crystal & space group & system & method & remark & result \\
\hline
the gas-phase abstraction Cu(Me-amd) + Cl → Cu(CH3NC(CH3)NCH2) + HCl & - & Me-amd: N,N'-dimethylacetamidinate & PW6B95-D3(BJ)//ωB97X-D3(BJ) & the same calculation in ωB97M-V missed its lab check on transition metals' reaction enthalpies & enthalpy change from reactants to products at 298 K -107.8 kJ/mol \\
bare InAs(110) & - & reaction As2(g) → As2* (adsorption of a growth species), lateral cell area of 1.57 nm² & r2SCAN+rVV10 & not checked against measurements; includes a rearrangement of the surface & energy of adsorption (negative when energetically favourable) -1.26 eV \\
amorphous gallium-zinc oxide (5:1 Ga:Zn) & - & O atom (bonded to 3 Ga; 2.68 Å from the defect) at an O vacancy holding one H (charge -1; as H on metal; the missing O was bonded to 3 Ga; nearest metals Ga at 1.6 Å, Ga at 1.7 Å, Ga at 2.2 Å, Ga at 3.2 Å and Ga at 3.3 Å) & LAK on r2SCAN geometries & such values missed their lab check; a learned potential made the glass; metals trap two of the electrons & C_Q(¹⁷O) 5.75 MHz \\
interstitial hydrogen close to the interface between HfO$_2$ and GaN(0001) & - & 1.2 Å into the GaN from interface 1, the Ga face, (0001), of GaN against HfO2, bonded to 1 N at charge +1, bonded to 1 Ga + 1 Hf at charge -1 & HSE & one site in one model; a metastable level; includes a wider rearrangement of the stack; the H stays a proton, with its electrons on the stack's own atoms; its depth differs with its charge; this method missed its lab check & thermodynamic charge transition level ε(0/-1) referenced to the GaN valence band maximum 1.24 eV; thermodynamic transition level (0/-1), energy below the conduction band edge of GaN 1.97 eV; (0/-1) charge transition level above the VBM of amorphous HfO$_2$ 2.30 eV; CTL (0/-1) depth below the a-HfO$_2$ CBM 3.25 eV \\
amorphous indium-gallium oxide (1:1 In:Ga) & - & Ga atom (bonded to 4 O; 3.92 Å from the defect) at an O vacancy holding two H (charge 0; as two H on metals; the missing O was bonded to 2 In and 2 Ga; nearest metals Ga at 2.2 Å, Ga at 2.2 Å, In at 2.3 Å, In at 2.8 Å and In at 3.4 Å) & r²SCAN & such values missed their lab check; a learned potential made the glass & NQCC C_Q for Ga-71 23.3 MHz; quadrupolar asymmetry 0.55 \\
bare rutile TiO2(110) & - & ligand transfer O* + Hhfac → O-H* + hfac*, which hands hfac to a top Ti atom (originally bonded to 5 O), 1.15 nm² cell & r2SCAN+rVV10 & sensitive to the slab's thickness & Bader charge of the reacting Ti atom at the transition state 2.37 e; Bader charge of the reacting H atom at the transition state 0.66 e \\
alpha-Al$_2$O$_3$ & No. 167 & gallium substituting for aluminum neighboring carbon substituting for oxygen, charge +1, spin 1/2, about C1 symmetry, nucleus: Al with 6 O at 1.81 to 2.00 Å, 2.93 Å from the atom with the most spin & r2SCAN on HSE06 geometries & this charge is never the stable one; the isotropic part lacks core polarization & isotropic component of the aluminum-27 hyperfine interaction 14.5 MHz; ²⁷Al anisotropic hyperfine constant b (A∥ = a + 2b) 1.68 MHz \\
O adsorbed on clean Nb(110), coverage 3.3 nm⁻² & - & A = 0.92 nm² per surface cell & r2SCAN+rVV10 & from a provisional projection & pre-modification mean ICOHP of the Nb-Nb back bonds that survive, at surface Nb that becomes bonded to 1 added O -2.13 eV; final-state average ICOHP of the unbroken back bonds to Nb of surface Nb atoms having 1 added O neighbors -1.90 eV \\
Ca-Hf co-doped wurtzite Al$_{0.75}$Sc$_{0.25}$N with 8.33% Ca and 8.33% Hf on the cation sites & - & 0 GPa, one Al$_{28}$Sc$_{12}$Hf$_4$Ca$_4$N$_{48}$ quasirandom supercell, spatially uniform +P to −P switching through P6_3/mmc & DFT-LDA & the same calculation in r2SCAN+rVV10 missed its lab check; real films switch at far lower fields & intrinsic coercive field for forward switching, from the steepest slope of the energy path 7.0 MV/cm; E$_c$ (intrinsic, max. path slope, backward) 6.2 MV/cm \\
thermal ALD of CuAl on Al/Cu-terminated η2-CuAl(001) (axes b < c < a) from [CuCl]3, then Al(CH3CH(CH2)CH3)3 & - & doses: 10 Pa for 2 s then 100 Pa for 10 s, with 5 s purges & a mean-field microkinetic model on RPBE//rev-vdW-DF2 (worse than guessing on published processes) & this model missed its lab check; growth may be false or begin too cold, as the functionals may put it too far downhill; growth from the precursor alone may be false; saturation is unsure, as dense layers rebuild the surface; no growth of CuAl & net per-cycle Al growth at 100 °C 0.00 atoms/nm²; net per-cycle Cu growth at 100 °C 0.0056 atoms/nm²; net per-cycle Al growth at 200 °C 0.00 atoms/nm²; net per-cycle Cu growth at 200 °C 0.012 atoms/nm²; net per-cycle Al growth at 300 °C 0.00 atoms/nm²; net per-cycle Cu growth at 300 °C 0.00 atoms/nm² \\
gas-phase dissociative electron attachment e⁻ + RhCp(NCMe) → Rh(NCMe)⁻ + Cp & - & NCMe: acetonitrile & B2GP-PLYP-D3(BJ)//ωB97X-D3(BJ) & not checked against measurements; a ground state's spin is unsure; an electronic state is unsure & thermodynamic threshold energy at 0 K 3.39 eV \\
polar orthorhombic (Pca21) HfO2 with Sc on 12.5% of the cation sites and compensating vacancies on 3.12% of the O sites & - & (111) film at 0% biaxial strain, one quasi-random Hf28Sc4O62 cell & r2SCAN+rVV10 & - & d$_{polar}$, anion average, referenced to fluorite sites 0.242 angstrom \\
wurtzite AlN & P63mc & Si on Al's site next to a vacancy of Al, charge -2, C1 symmetry, local vibrational mode: the only one, mainly a stretch of N-Si & HSE06 at r2SCAN's lattice & - & vibrational frequency in the harmonic approximation 995 1/cm \\
clean (010) surface of β-Ga$_2$O$_3$ & - & Mo atom (in ClMoO2; bonded to 2 O and Cl, and to 2 O of the surface) of reacted MoO2Cl2 (split into ClMoO2 (on Ga and O) and Cl (on Ga)), surface concentration Γ = 0.73 nm⁻² & HSE06 ΔSCF on r2SCAN+rVV10 geometries & its lab check passed, but had no case like this; the surface is metastable, as it has a lower form; its calibration, in a metal, may not carry over; other products may be lower; less sure, as electrons probably drifted into a level that the hole pulls down; functionals disagree widely; less sure for a transition metal in a compound & Mo 3d5/2 binding energy (referenced to the vacuum level of the adsorbate-free surface, calibrated to one measured line) 239.25 eV \\
β-Si$_3$N$_4$(0001) with an OH coverage of 6.0 nm⁻² and a NH coverage of 6.0 nm⁻² & - & etch step (*N)2(*NH)SiF + HF(g) + NH3(g) → (*N)2SiF2···*NH2 + NH3(g) (HF adding across the Si-N back bond (to *NH), with NH3 as the proton's relay), A = 1.50 nm² per surface cell & ωB97M-V//r2SCAN+rVV10 & not checked against measurements; a proton is already shared or passed in the adsorbed state; the surface is metastable, as it has a lower form & joint adsorption energy of both molecules prior to reaction, with negative values for bound states -1.32 eV \\
rearranged form of amorphous SiO2 with OH, then modified (added HCl: 1.4 per nm²) & - & recoil ejection of SiCl(OH) from the surface, kick along the outward normal to the group SiCl(OH) as a whole, which has 2 Si-O bonds to the surface and whose Si lies 2.65 Å below the highest atom, 1.45 nm² cell at 0 K & HSE06 on r2SCAN geometries & not checked against measurements; a learned potential made the glass & energy required to fully detach neutral SiCl(OH) without re-optimisation of either fragment 10.89 eV \\